Compound & System & Theory & Remark & Initial-state Ga 1s binding-energy shift (relative to its element's mean in the defect-free film) [eV] & Initial-state Ga 1s binding-energy shift (relative to the same atom without the defect) [eV] \\
\hline
amorphous InGaZnO4 (cooled at 270 K/ps) & Ga atom (bonded to 4 O; 3.47 Å from the defect) at an O vacancy holding one H (charge +1; as H on metal; the missing O was bonded to 1 In, 1 Ga and 2 Zn; nearest metals Ga at 1.9 Å, Zn at 2.0 Å, In at 2.1 Å, Zn at 2.6 Å and Ga at 3.5 Å) & r²SCAN & not checked against measurements; a learned potential made the glass; without the cell's charged background, about 0.2 eV higher per unit of positive charge; with the core hole its sign may differ & 0.01 & 0.14 \\